First-principles data

perovskite YTiO3 in Pnma, orthorhombic; PBEsol+U; highest infrared-active longitudinal optical mode frequency: 684 cm^-1